Simulation summary

Compound & Case & Functional & Remark & Estimated kinetic energy of outward center-of-mass motion of escaped HfFO(OH) for a recoil of 17.99 eV [eV] \\
\hline
hydroxylated monoclinic HfO2(001), with 7.6 bridging OH per nm², then modified (OH replaced by F: 0.9 per nm²) & recoil ejection of HfF from the surface, kick along the outward normal to the group HfF as a whole with ligands that it shared with its neighbours, which has 5 Hf-O and 1 F-Hf bonds to the surface and whose Hf lies 1.75 Å below the highest atom, 1.06 nm² cell at 0 K & r2SCAN molecular dynamics & not checked against measurements; may be off, as the trajectory didn't conserve energy well & 0.82 \\